tantalum heminitride (111) (P4<sub>2</sub>/mnm) was studied in r²SCAN, where its workfunction equals 4.29 eV.
Within PBEsol+U+V, Mn<sub>7</sub>Co<sub>3</sub>O<sub>11</sub> (P2<sub>1</sub>) (element: Mn) is found to have a mean linear-response U of 6.64 eV, an average metal–ligand intersite Hubbard V from linear response of 0.92 eV and a d-orbital contribution to the valence band maximum from PBEsol+U+V of 28 %.
Within r²SCAN, Sn<sub>14</sub>Pt<sub>15</sub>S<sub>18</sub> (R3) is found to have a magnetic moment of 0.00 μB per atom.
Within rev-vdW-DF2, niobium(IV) sulfide (P6<sub>3</sub>mc) is found to have a mean atomic volume of 19.4 Å3/atom.